Calculated properties

r²SCAN gives a neutral gallium-site vacancy (site 4 of 6) in Ga₆P₃AsSb₂ (P3m1) (supercell size: 36 atoms) (remark: doubtful: the moment doesn't fit the electron count, so bands are partly filled on this k-mesh) a net spin moment of the cell of 1.738 μB and a largest spin moment on one atom of 0.229 μB. r²SCAN predicts that iron replacing indium in YInO₃ (P6₃cm) (1/6 substitution) has a net spin moment of the cell of 5 μB and a largest spin moment on one atom of 3.975 μB. PBEsol predicts that tin replacing antimony in CdAlSbSe (R3m) (1/16 substitution) (remark: doubtful) has a net spin moment of the cell of 0.485 μB and a largest spin moment on one atom of 0.050 μB. TASK predicts that a neutral Ta vacancy (next to 12 Fe, 3 Ga and 1 Nb) in Ta2NbFe8Ga (P3m1) (36-atom cell) (remark: doubtful: the result may have an error that comes from the set-up or the analysis) has a net spin moment of the cell of 19.17 μB. BEEF-vdW predicts that a neutral vanadium-site vacancy in α-PbBiVO₅ (supercell size: 32 atoms) has a net spin moment of the cell of 1 μB and a largest spin moment on one atom of 0.330 μB. mBJ gives nitrogen replacing oxygen (4-fold site) in Zr₃TiO₈ (P-43m) (12.5% N-doped) a net spin moment of the cell of 1 μB and a largest spin moment on one atom of 0.599 μB. PBEsol predicts that B₂₄AuSi₇ (Cm) (two dopants in close proximity) (remark: doubtful: the moment doesn't fit the electron count, so bands are partly filled on this k-mesh) has a net spin moment of the cell of 0.758 μB and a largest spin moment on one atom of 0.051 μB. AM05 gives a neutral Cu-on-In antisite in Cu2InO4 (I41/a) (28-atom cell) (remark: doubtful: the smearing may have much effect on the result) a net spin moment of the cell of 0.000 μB and a largest spin moment on one atom of 0.001 μB. r²SCAN+rVV10 gives nitrogen replacing oxygen (site 3 of 4) in TiVO₄ (P-1) (1/24 substitution) a net spin moment of the cell of 5 μB and a largest spin moment on one atom of 0.764 μB. HSE06 predicts that neutral antisite antimony on the aluminum sublattice in InAlAsSb (P-4m2) (supercell size: 32 atoms) (remark: doubtful) has a net spin moment of the cell of 0.000 μB. PBEsol gives a neutral native indium interstitial in InYAl₂N₄ (P3m1) (+3% biaxial epitaxial strain on (0001) (ordered-phase indexing), 32-atom simulation cell) (remark: doubtful: the moment doesn't fit the electron count, so bands are partly filled on this k-mesh) a net spin moment of the cell of 0.534 μB and a largest spin moment on one atom of 0.057 μB. r²SCAN+D3(BJ) gives fluorine replacing oxygen (1-fold site) in VMoO₅ (P4/n) (5% F-doped) a net spin moment of the cell of 5 μB and a largest spin moment on one atom of 1.485 μB. rVV10 predicts that a neutral Br vacancy (2-fold site) in TeBr4 (C2/c) (30-atom cell) (remark: doubtful: it relaxed to a cell whose proportions differ from the given one's by over 8%) has a net spin moment of the cell of 1 μB and a largest spin moment on one atom of 0.277 μB. r²SCAN+D3(BJ)-ATM gives phosphorus replacing selenium in MgZn₅S₅Se (P3m1) (1/4 substitution) (remark: doubtful: the moment doesn't fit the electron count, so bands are partly filled on this k-mesh) a net spin moment of the cell of 0.556 μB and a largest spin moment on one atom of 0.165 μB. SOGGA11 predicts that rubidium replacing barium (site 3 of 3) in Ba₄Ta₂O₉ (P6₃/m) (1/8 substitution) has a net spin moment of the cell of 1 μB and a largest spin moment on one atom of 0.193 μB. r²SCAN predicts that sodium replacing hafnium in HfSiO₄ (I4₁/amd) (1/6 substitution) has a net spin moment of the cell of 2.979 μB and a largest spin moment on one atom of 0.429 μB. N12 predicts that a neutral bromine-site vacancy in CsBeBr₃ (R3m) (supercell size: 35 atoms) has a net spin moment of the cell of 1 μB and a largest spin moment on one atom of 0.166 μB. r²SCAN gives vanadium replacing titanium (next to 8 Rh and 4 Ti) in Ti₃IrRh₂ (P4/mmm) (1/12 substitution) (remark: doubtful) a net spin moment of the cell of 2.647 μB. BEEF-vdW gives a neutral native tin interstitial in ZrMn₆GaSn₅ (P-6m2) (supercell size: 39 atoms) (remark: doubtful) a net spin moment of the cell of 41.62 μB. r²SCAN+rVV10 predicts that Mn substituting for Co (site 1 of 2) in LiCoSO4F (P-1) (1 in 4) has a net spin moment of the cell of 14 μB and a largest spin moment on one atom of 4.351 μB. PBEsol predicts that Nb substituting for Mo in CaMoO4 (I41/amd) (1 in 6) has a net spin moment of the cell of 1 μB and a largest spin moment on one atom of 0.185 μB. PBEsol predicts that V substituting for Mo in CsScMo2O8 (P-3m1) (1 in 6) has a net spin moment of the cell of 1 μB and a largest spin moment on one atom of 0.315 μB. PBEsol predicts that a neutral magnesium-site vacancy in MgZn₂O₃ (P-3m1) (supercell size: 48 atoms) (remark: doubtful) has a net spin moment of the cell of 0.240 μB and a largest spin moment on one atom of 0.057 μB. SOGGA gives iridium replacing aluminum in V₃Al (Pm-3n) (1/8 substitution) (remark: doubtful) a net spin moment of the cell of 0.001 μB. PBEsol predicts that a neutral silicon-site vacancy (next to 4 Fe) in Sr₄Fe₃IrSi₄ (P-4m2) (supercell size: 24 atoms) (remark: doubtful) has a net spin moment of the cell of 4.421 μB. r²SCAN+D3(BJ) gives phosphorus replacing oxygen (site 4 of 11) in Bi₄Ta₂O₁₁ (P-1) (1/22 substitution) a net spin moment of the cell of 1 μB and a largest spin moment on one atom of 0.456 μB. r²SCAN gives arsenic replacing selenium in Ga₂SeTe₂ (Cc) (1/6 substitution) a net spin moment of the cell of 1 μB and a largest spin moment on one atom of 0.418 μB. r²SCAN+D3(BJ) predicts that mercury replacing gallium in 3R-CuGaO₂ (25% Hg-doped) (remark: doubtful: the moment doesn't fit the electron count, so bands are partly filled on this k-mesh) has a net spin moment of the cell of 0.781 μB and a largest spin moment on one atom of 0.132 μB. HSE06+D3(BJ) predicts that iodine replacing sulfur (site 2 of 3) in Sb₄S₃SeTe₂ (R3m) (16.7% I-doped) (remark: doubtful) has a net spin moment of the cell of 0.975 μB. HSE06 gives bismuth replacing cadmium in AgCuCdSiSe₄ (I-4) (1/4 substitution) (remark: doubtful) a net spin moment of the cell of 0.250 μB and a largest spin moment on one atom of 0.080 μB. r²SCAN predicts that a neutral Ta-on-Ge antisite (site 1 of 2) in YGe2TaO8 (I-4) (24-atom cell) has a net spin moment of the cell of 0.998 μB and a largest spin moment on one atom of 0.351 μB. LDA predicts that Pb substituting for Ag in Ag4SSe (P4mm) (1 in 16) (remark: doubtful: the moment doesn't fit the electron count, so bands are partly filled on this k-mesh) has a net spin moment of the cell of 0.501 μB and a largest spin moment on one atom of 0.070 μB.